First-principles data

With HSE06 hybrid DFT, we obtain for a strontium dopant on a barium site in BaPd$_5$ (P6/mmm, No. 191) (1 in 6) a density of states within about 0.4 eV of the Fermi level of 0.632 states/eV per atom.
With DFT-LDA, we obtain for the N$_2$ScZr(10-10) surface (R-3m, No. 166) (9.2 Å film) (remark: doubtful: it includes the strain energy of another functional's geometry) a surface energy of 3.4 J/m2.
With DFT-LDA, we obtain for the (110) surface of VNi2Al (P4/mmm) (3.7 Å film) a density of states within about 0.2 eV of the Fermi level of 1.083 states/eV per atom, a spin polarisation near the Fermi level of 6.11 % and a largest spin moment on one atom of 0.634 μB.
With DFT (PBEsol), we obtain for a (001) film of CdHgTe$_2$ (about 12 Å thick (on the ordered crystal's own axes)) a lattice constant a of 4.604 Å, a lattice constant b of 11.61 Å, a mean distance to the nearest neighbour of 2.745 Å and a height between the outermost atoms of 10.22 Å.
Calculations on Cu3Pd5Sn3 (Cm) with HSE06 hybrid DFT yield a formation energy of -0.5 eV/atom.
With r2SCAN meta-GGA, we obtain for the Cs$_2$HgK$_2$Sb$_2$(11-20) surface (R-3m, No. 166) (15.2 Å film) a surface energy of 0.2 J/m2.
With SCAN+rVV10, we obtain for a platinum dopant on a vanadium site in O$_8$V$_2$Zn$_3$ (Cmce, No. 64) (1 in 4) a net spin moment of the cell of 1 μB and a largest spin moment on one atom of 0.444 μB.
Calculations on the (100) surface of LiCdPSe4 (I-4) (15.4 Å film) with DFT-LDA (remark: doubtful: it includes the strain energy of another functional's geometry) yield a surface energy of 0.3 J/m2.
With vdW-DF-cx, we obtain for the (10-10) surface of Sc3RuAl3Sn2 (P-62m) (18.0 Å film) (remark: doubtful: it includes the strain energy of another functional's geometry) a surface energy of 1.4 J/m2.
With r2SCAN+D3(BJ), we obtain for a neutral titanium vacancy (next to 8 Ti) in Ag$_2$Ti$_3$ (I4/mmm, No. 139) (25-atom cell) a density of states within about 0.4 eV of the Fermi level of 0.884 states/eV per atom.
Calculations on a gallium dopant on an antimony site (site 3 of 3) in La$_4$Ni$_3$Sb$_8$ (Fmm2, No. 42) (1 in 16) with optB88-vdW (remark: doubtful: it includes the strain energy of another functional's geometry) yield a substitution energy of 0.5 eV.
Calculations on a platinum dopant on a palladium site (4-fold site) in Pd$_2$Si (P31m, No. 157) (1 in 18) with r2SCAN meta-GGA yield a density of states within about 0.4 eV of the Fermi level of 0.214 states/eV per atom.
With HSE06 hybrid DFT, we obtain for AsO$_{16}$P$_2$SbSc$_4$ (Immm, No. 71) an energy of mixing from Sc2PSbO8 and Sc2PAsO8 in the Cmmm structure of 3.894 meV/atom.
With r2SCAN-L, we obtain for neutral strontium on the calcium site in Ca$_2$O$_6$SrTe (R-3, No. 148) (40-atom cell, from the pure elements) (remark: doubtful: it includes the strain energy of another functional's geometry) a formation energy of 0.1 eV.
Calculations on a neutral germanium interstitial in GeSi$_4$Sn (P-3m1, No. 164) (36-atom cell, from the pure elements) with optB86b-vdW (remark: doubtful: it includes the strain energy of another functional's geometry) yield a formation energy of 2.7 eV.
With r2SCAN meta-GGA, we obtain for the (110) surface of Ba2Cd (I4/mmm) (17.8 Å film) a density of states within about 0.2 eV of the Fermi level of 1.040 states/eV per atom.